Simulation summary

* amorphous In-Zn oxide (In:Zn = 1:5), H atom (neighbours In at 1.81 Å (which has 5 O), Zn at 1.81 Å (4 O); nearest O at 2.54 and 2.56 Å) at interstitial H (charge -1; as H on metal; nearest metals In at 1.8 Å, Zn at 1.8 Å, Zn at 2.8 Å, Zn at 2.9 Å and Zn at 3.0 Å): DFT-r2SCAN (remark: such values missed their lab check, which had only other elements; a learned potential made the glass; usually not the lowest form at this charge) electric quadrupole coupling constant C_Q of the ²H nucleus 0.067 MHz, quadrupolar asymmetry 0.12
* amorphous oxide with a metal composition of In:Ga:Zn = 1:1:4, Zn atom (bonded to 4 O and 1 H; to 4 O without the defect; 2.04 Å from the defect) at an O vacancy with one H 4.2 Å away (charge -1; as H on metal; the missing O was bonded to 1 In and 3 Zn; the metals nearest to the vacant site are Ga at 1.5 Å, In at 1.8 Å, Zn at 2.5 Å, Zn at 2.6 Å and Zn at 3.3 Å): HSE06 on r2SCAN geometries (remark: such values missed their lab check; a learned potential made the glass; metals trap two of the electrons, and in HSE06 such forms are almost never as stable as charge +1) C_Q (e²qQ/h) of ⁶⁷Zn 19.5 MHz
* zinc-blende SiGe, Co-on-Si substitution, an ordered alloy, charge -2, spin 3/2, about Td symmetry, nucleus: Ge with 1 Co at 2.36 Å and 3 Si at 2.39 Å, 2.36 Å from the atom with the most spin, mean of 4 alike: DFT-HSE06 (remark: the isotropic part lacks core polarization) principal HFCC A(⁷³Ge), smallest in magnitude -5.60 MHz, germanium-73 hyperfine tensor eigenvalue with the middle absolute value -5.60 MHz, ⁷³Ge principal hyperfine coupling constant (largest in magnitude) -5.97 MHz
* monoclinic ZrO2 (P21/c, monoclinic), defect pair of a Ga-on-Zr substitution and an O vacancy, charge -2, spin 1/2, on the O site with 3 Zr at a mean 2.09 Å, about C1 symmetry, nucleus: Zr with 7 O at 2.04 to 2.27 Å, 3.46 Å from the atom with the most spin: DD-PBE0 on HSE06 geometries atomic spin population (Voronoi partitioning) 0.013 electrons
* bare Co(0001), O atom (in C11H10Co2O5; bonded to C; O-C 1.18 Å) of the adsorbed product of the step CCTBA → CO* + C11H10Co2O5* (CCTBA dissociates at its Co-C bond), coverage 1.19 per nm²: r2SCAN on r2SCAN+rVV10 geometries (remark: the product may have lower forms) ground-state partial charge on O from Bader analysis -1.16 e, net Bader charge of the core-ionized oxygen atom, core-hole charge included -0.76 e, extra electrons in the adsorbate's Bader volumes with the core hole relative to the ground state (overestimate of charge transfer) 0.95
* c-Si, defect pair of substitutional Ga and substitutional Pt, in its lowest form at each charge: DFT-HSE06 (+/0) defect level above the top of the valence band 0.45 eV, rate of change with pressure of ET − EV for the (+1/0) level 2 meV/GPa, pressure coefficient of EC − ε(+1/0) -19 meV/GPa
* clean Au(111), ordered monolayer of the amine C18H39N (R-NH2 → RNH2*, R = octadecyl), 5.49 molecules per nm², 2 per cell: r2SCAN+rVV10 on rev-vdW-DF2 geometries (remark: not checked against measurements; without the herringbone reconstruction; not every molecule is bonded to the surface) energy change per molecule on reaction of the gas with the uncoated surface (negative if energy is released) -2.16 eV
* ZrSi2 (Cmcm), off-center N on Si's site, the 4c Si site whose nearest neighbor is Si at 2.39 Å: RPBE (remark: not checked against measurements; only metastable, as the same atoms are lower as a pair) ΔEf relative to the most stable N site (Zr-rich limit set by E_f = 0 for a native defect) 0.12 eV, ΔEf relative to the most stable N site (Si-rich limit set by E_f = 0 for a native defect) 2.11 eV, E_f − E_f,min for N sites at mid-range chemical potentials 0.12 eV
* amorphous In-Ga-Zn oxide (In:Ga:Zn = 2:1:2), O atom (bonded to 2 In and 2 Zn; 2.92 Å from the defect) at interstitial H (charge +1; as a hydroxyl; nearest metals Zn at 2.4 Å, Zn at 2.5 Å, Zn at 2.5 Å, In at 2.6 Å and In at 3.0 Å): HSE06 on r2SCAN geometries (remark: such values missed their lab check; a learned potential made the glass; includes a lasting rearrangement of the glass) C_Q(¹⁷O) 2.07 MHz
* a-InGaO (In:Ga = 1:1), O atom (bonded to 2 In and 1 Ga; 2.47 Å from the defect) at an O vacancy (charge 0; the missing O was bonded to 3 Ga; nearest metals Ga at 1.5 Å, Ga at 1.6 Å, Ga at 2.4 Å, In at 3.4 Å and Ga at 3.4 Å): HSE06 on r2SCAN geometries (remark: such values missed their lab check; a learned potential made the glass; the sign means little, as η is near 1) C_Q(¹⁷O) 4.00 MHz
* Ru replacing Al at the coincidence interface of Al3Sc(111) with O-terminated α-quartz SiO2(0001), one solute atom per 0.87 nm², matched at 3:4 surface cells, rotated by 30°, SiO2 strained by 1.7% and 1.7%: RPBE (remark: not checked against measurements; an idealized interface, with no sites tried inside the SiO2; the partner has distorted; a lower structure may exist; the solute relaxes over 1 Å off that site) energy of the solute at its most stable segregation site minus that on a substitutional site in bulk Al3Sc -0.45 eV
* monoclinic HfO2, defect pair of a C-on-O substitution and an O vacancy, on the O site with 4 Hf neighbours at a mean 2.20 Å and the O site with 3 Hf neighbours at a mean 2.08 Å, net spin 0 μB at charge +2 and 1 μB at charge +1, in a metastable form at charge +2: HSE06 + one-dimensional multiphonon theory (remark: one charge is never the lowest (negative U); a lower electronic state was found; the carrier changes its orbital on the way; one vibration describes it poorly; from an extrapolated curve; near or past the s-wave limit, so it only shows fast capture; such values missed their lab check badly, and real capture can be far faster) electron capture cross section by direct multiphonon emission at 300 K for the defect in charge state +2 2.2e-13 cm², electron capture cross section by direct multiphonon emission at 150 K for the defect in charge state +2 4.7e-13 cm², electron capture cross section by direct multiphonon emission at 450 K for the defect in charge state +2 1.3e-13 cm², electron capture coefficient Cn at 300 K by direct multiphonon capture, initial charge state +2 2e-06 cm³/s, thermal activation energy of σn near 300 K, electron capture at q = +2 -0.03 eV
* NbP (I41md, tetragonal), self-supporting film (orientation (112), thickness 1.09 nm), 10 atomic layers, unlike faces with the top one Nb-terminated, with 3.4 O atoms/nm² adsorbed in an ordered layer on the top face, 300 K, current along [1-10]: DFT-r2SCAN (remark: not checked against measurements) ballistic conductance normalised to width 1.97 G₀/nm, specific ballistic conductance Gb/A 0.139 ×10¹⁵ S/m², conductance per unit cross section relative to bulk in the ballistic limit 2.11, (σ/τ)/(σ/τ)_bulk at equal constant τ 0.639
* a-GaZnO (Ga:Zn = 1:1), O atom (bonded to 2 Ga; to 2 Ga and 1 Zn without the defect; 1.58 Å from the defect) at interstitial H (charge -1; as a hydroxyl; nearest metals Zn at 2.2 Å, Ga at 2.5 Å, Zn at 2.5 Å, Zn at 2.7 Å and Ga at 3.0 Å): DFT-r2SCAN (remark: not checked against measurements; a learned potential made the glass; metals trap two of the electrons; without the cell's charged background, about 0.2 eV higher per unit of positive charge; with the core hole its sign may differ) initial-state O 1s core-level binding energy shift relative to the O average in the defect-free film -0.69 eV, defect-induced initial-state shift in the O 1s binding energy of the same atom -0.81 eV
* amorphous In-Zn oxide (In:Zn = 2:1), O atom (bonded to 4 In at 2.08 to 2.31 Å), defect-free, quenched sample 4: LAK on r2SCAN geometries (remark: such values missed their lab check; a learned potential made the glass) C_Q(¹⁷O) -2.38 MHz
* adsorbate-free bixbyite-structure In2O3(111), band of the Hf-O stretch of O bonded to Hf and two In (one mode per cell) at the reacting site after the step HfCl4 → HfCl3* + Cl*, 1.8 nm² cell: DFT-PBEsol (remark: such values missed their lab check in r2SCAN+rVV10; the product may have lower forms) harmonic vibrational frequency 576 cm-1
* bare Ru(0001), band of the bend of CH bonded to two C and Ru (the 7th highest in wavenumber of 7 such; 6 modes per cell) at the reacting site after the step RuCp2 → Ru(C5H5)* + C5H5*, 1.0 nm² cell: rev-vdW-DF2 (remark: such values missed their lab check in r2SCAN+rVV10; the product may have lower forms) intensity-weighted band centre (harmonic) 760 cm-1
* amorphous oxide with a metal composition of In:Ga:Zn = 1:2:1, O atom (bonded to 1 In, 2 Ga and 1 Zn at 1.90 to 2.23 Å), defect-free, quenched sample 5: LAK on r2SCAN geometries (remark: such values missed their lab check; a learned potential made the glass) C_Q(¹⁷O) 2.37 MHz
* Ge–O bond cleavage in Ge(OH)3-OSiH3, a cluster model of oxidized SiGe, via acidic hydrolysis with H3O⁺ in aqueous solution, 1 further explicit water, etchant at 1 mol/L, associative path: LC-ωPBE-D3(BJ)/SMD//B3LYP-D4 (remark: this method missed its lab check; the change with temperature is unreliable; with so few waters the barrier may be far off) base-10 logarithm of the per-bond Eyring rate in s⁻¹ at 80 °C and an etchant concentration of 1 mol L⁻¹ 1.8, base-10 logarithm of the per-bond Eyring rate in s⁻¹ at 160 °C and an etchant concentration of 1 mol L⁻¹ 2.3
* alpha-quartz SiO2 (P3221, trigonal), defect pair of a Si vacancy and an interstitial H atom, net spin 1 μB at charge 0 and 0 μB at charge -1, in a metastable form at charge -1: DFT-HSE06 (remark: such barriers missed their lab check, and real ones can be far lower) classical electron-capture energy barrier from the crossing of the configuration-coordinate curves, initial charge 0 1.06 eV, activation barrier for capture of an electron at charge 0, Marcus model 0.27 eV, classical h⁺ capture barrier (CCD curve crossing, q_initial = -1) 1.12 eV, Marcus barrier for valence-band hole capture by the -1 charge state 0.41 eV
* zinc-blende GaAs (F-43m, cubic), Sc-on-Ga substitution, charge 0, atom: Ga with 4 As at 2.44 to 2.46 Å, 4.0 Å from the defect: HSE06 ΔSCF on r2SCAN geometries (remark: such values missed their lab check, which had only other elements; one k-point can split like atoms by about 0.3 eV) Ga 2p core-level shift relative to the perfect crystal 0.01 eV
* a-InZnO (In:Zn = 1:2), H on metal at an O vacancy holding two H (charge 0): LAK on r2SCAN geometries (remark: such values missed their lab check, which had only other elements; a learned potential made the glass; some sites include a lasting rearrangement of the glass) average absolute value of C_Q(²H) across 16 sites 0.052 MHz, smallest absolute ²H quadrupole coupling constant C_Q among 16 sites 0.036 MHz, largest absolute ²H quadrupole coupling constant C_Q among 16 sites 0.098 MHz, spread (1 s.d.) in the absolute value of the nuclear quadrupole coupling constant C_Q of ²H among 16 sites 0.014 MHz, mean ²H abs(C_Q), 8 sites bonded to 1 In and 1 Zn 0.056 MHz, mean ²H abs(C_Q), 3 sites bonded to 1 In and 2 Zn 0.050 MHz
* a-InZnO (In:Zn = 1:1), In atom (neighbours O at 2.11, 2.15, 2.26 and 2.28 Å; H at 1.76 Å; nearest metal Zn at 3.00 Å; 1.76 Å from the defect) at an O vacancy with one H 4.2 Å away (charge +1; as H on metal; the missing O was bonded to 3 In and 1 Zn; the metals nearest to the vacant site are In at 2.0 Å, In at 2.3 Å, In at 2.5 Å, Zn at 2.6 Å and Zn at 2.6 Å): DFT-r2SCAN (remark: such values missed their lab check, which had only other elements; a learned potential made the glass) ¹¹⁵In nuclear quadrupole coupling constant (C_Q) -259 MHz, quadrupolar asymmetry 0.51
* a-InGaO (In:Ga = 1:2), O atom (bonded to 2 In and 1 Ga; to 3 In and 1 Ga without the defect; 2.55 Å from the defect) at an O vacancy (charge +2; the missing O was bonded to 3 In and 1 Ga; nearest metals In at 2.3 Å, In at 2.3 Å, Ga at 2.5 Å, In at 2.9 Å and Ga at 3.6 Å): DFT-r2SCAN (remark: not checked against measurements; a learned potential made the glass; includes a lasting rearrangement of the glass; without the cell's charged background, about 0.2 eV higher per unit of positive charge; with the core hole its sign may differ) initial-state O 1s core-level binding energy shift relative to the O average in the defect-free film 0.01 eV, defect-induced initial-state shift in the O 1s binding energy of the same atom 0.33 eV
* BP (F-43m) with Sn on 1.56% of the B sites (6.7×10²⁰ cm⁻³), periodic array of neutral dopants, at the undoped r2SCAN lattice, site symmetry -43m: DFT-r2SCAN (remark: not checked against measurements) interatomic distance from Sn averaged over its first nearest neighbors (1NN) 2.321 Å, Sn displacement from the substitutional site 0.00 Å, average bond length of the replaced host atom before doping 1.964 Å
* sapphire (Al2O3), Sc-on-Al substitution, net spin 1 μB at charge +1 and 0 μB at charge 0: DD-r2SCAN (remark: such values missed their lab check) vertical emission energy for recombination of a conduction band electron with the defect in charge state +1 7.12 eV, vertical photoionization energy for hole emission from charge state +1 3.03 eV
* amorphous oxide with a metal composition of In:Ga:Zn = 2:3:1, O atom (neighbours Ga at 1.92 Å (which has 4 O), Ga at 1.99 Å (5 O), In at 2.29 Å (5 O), In at 2.49 Å (5 O); 2.53 Å from the defect) at an O vacancy (charge +2; the missing O was bonded to 2 In and 2 Ga; nearest metals Ga at 2.1 Å, In at 2.3 Å, Ga at 2.4 Å, In at 2.7 Å and Ga at 3.3 Å): LAK ΔSCF on r2SCAN geometries (remark: not checked against measurements; a learned potential made the glass; without the cell's charged background, about 0.2 eV higher per unit of positive charge) O 1s chemical shift in binding energy, referenced to the average of all O sites in the defect-free film 0.75 eV
* crystalline GaAs (F-43m) containing 6.25 Hf_Ga impurities per hundred Ga sites (1.4×10²¹ cm⁻³), periodic array of neutral dopants, at the undoped r2SCAN lattice, no spin-orbit coupling: HSE06 on r2SCAN geometries (remark: not checked against measurements) VBM shift upon doping, with host-core alignment -0.222 eV, remaining spectral weight at the top of the valence band 90 %, Hf-projected weight of the valence-band edge 5.1 %, energy of the minority-spin valence band edge relative to the majority-spin edge 0.019 eV, conduction-band shift ΔEc relative to the undoped crystal, aligned at the host cores 0.117 eV, unfolded weight at the conduction band edge Ec 90 %
* HfZrO4 (Pc, monoclinic), defect pair of a C-on-O substitution and a Sr-on-Hf substitution, polar orthorhombic phase, Hf and Zr in alternate (001) planes, charge -1, spin 1/2, on the O site with 2 Hf and 1 Zr at a mean 2.11 Å, about C1 symmetry, nucleus: C with 1 O at 1.45 Å, 1 Zr at 2.17 Å, 2 Hf at 2.17 to 2.86 Å and 1 Sr at 2.61 Å, part of the defect and with the most spin: PBEsol on HSE06 geometries ¹³C Fermi contact term a 50.6 MHz, b(¹³C) (where A∥ = a + 2b) 57.9 MHz, atomic spin population (Voronoi partitioning) 0.640 electrons
* zinc blende ZnO with Si on 4.17% of the cation sites and compensating vacancies on 4.17% of the cation sites, stress-free, one quasi-random Zn44Si2O48 cell: r2SCAN+rVV10 mean net Bader charge of Si 3.29 e, mean net Bader charge of Zn 1.28 e, mean net Bader charge of O -1.31 e
* Ta5N6 (P63/mcm, hexagonal), Rh-on-Ta substitution, the lowest of the inequivalent sites: optB86b-vdW on r2SCAN geometries (remark: not checked against measurements) solution energy of Rh relative to bulk Rh and bulk Ta 3.48 eV
* interstitial H defect in the near-interface region of an amorphous SiO2/monolayer MoS2 stack, 0.4 Å into the monolayer MoS2 from interface 2, bonded to 1 O at charge +1, bonded to 1 S at charge -1: HISS (remark: one site in one model; a metastable level in HSE06; includes a wider rearrangement of the stack; the same calculation in HSE06 missed its lab check) CTL (+1/0) referenced to the VBM of single-layer MoS2 1.96 eV